Crystal & Case & Functional & Remark & Transition-state Bader charge of the reacting Sb atom [e] & Transition-state Bader charge of the reacting F atom [e] & Transition-state Bader charge of the reacting H atom [e] \\
\hline
pristine GaSb(110) surface & etch step *Ga + *SbH2 + HF(g) → *Ga-F + SbH3(g) (HF turning SbH2 into SbH3; once the site has reacted with 2 HF), 1.58 nm² surface cell & r2SCAN+rVV10 & the reference surface relaxed to a lower form & 0.66 & -0.71 & 0.17 \\